Calculated properties

TaNb3Se8 (space group P2/m), V substituting for Nb (site 1 of 2), 1 in 6
functional: PBEsol
near-Fermi-level density of states (DOS, window half-width ≈ 0.4 eV): 0.646 states/eV per atom
spin polarization near the Fermi level: 4.37 %
total spin magnetic moment of the cell: 1.713 Bohr magnetons
maximum atom-resolved spin moment: 1.147 Bohr magnetons

half-Heusler AuMnSn, neutral gold vacancy (V_Au), 24-atom supercell
functional: r²SCAN
near-Fermi-level density of states (DOS, window half-width ≈ 0.4 eV): 0.329 states/eV per atom
spin polarization near the Fermi level: 14.34 %
maximum atom-resolved spin moment: 4.255 Bohr magnetons

MnP-type PdGe, (010) facet, d_slab = 3.5 Å
functional: PBE
near-Fermi-level density of states (DOS, window half-width ≈ 0.4 eV): 0.555 states/eV per atom

orthorhombic titanium tantalum molybdenum silicide (TiTaMo2Si8) (space group #21)
functional: r²SCAN
near-Fermi-level density of states (DOS, window half-width ≈ 0.4 eV): 0.339 states/eV per atom

orthorhombic ordered Ta0.5Nb0.5C (space group #51), tungsten dopant on a niobium site (W_Nb), site fraction 1/8
functional: RPBE
near-Fermi-level density of states (DOS, window half-width ≈ 0.4 eV): 0.408 states/eV per atom

hexagonal strontium copper antimonide (SrCuSb) (space group #194), neutral antimony vacancy (V_Sb), 24-atom supercell
functional: r²SCAN
remark: doubtful
near-Fermi-level density of states (DOS, window half-width ≈ 0.4 eV): 0.199 states/eV per atom

tetragonal CoNiAl2 intermetallic (space group #123), gold dopant on a nickel site (Au_Ni), dopant: Au, 25%
functional: TPSS
near-Fermi-level density of states (DOS, window half-width ≈ 0.4 eV): 0.403 states/eV per atom
spin polarization near the Fermi level: 6.62 %
total spin magnetic moment of the cell: 2.954 Bohr magnetons
maximum atom-resolved spin moment: 0.717 Bohr magnetons

trigonal TaNb2Si9C12 (space group #157)
functional: GFN1-xTB (tight binding)
near-Fermi-level density of states (DOS, window half-width ≈ 0.4 eV): 0.415 states/eV per atom
mixing energy relative to TaSi3C4 and NbSi3C4 in the P3m1 structure: -9.959 meV/atom

HfZrGeSi3 (space group C2)
functional: PBE
near-Fermi-level density of states (DOS, window half-width ≈ 0.4 eV): 0.320 states/eV per atom

monoclinic TiAu4 intermetallic (space group #12)
functional: PBE
remark: doubtful
near-Fermi-level density of states (DOS, window half-width ≈ 0.4 eV): 0.487 states/eV per atom

B2 NiAl, neutral nickel vacancy (V_Ni), 32-atom supercell
functional: PBEsol
near-Fermi-level density of states (DOS, window half-width ≈ 0.4 eV): 0.422 states/eV per atom

monoclinic ordered Pt2Ge0.5Si0.5 (space group #12), gallium dopant on a silicon site (Ga_Si), site fraction 1/4
functional: SCAN
near-Fermi-level density of states (DOS, window half-width ≈ 0.4 eV): 0.274 states/eV per atom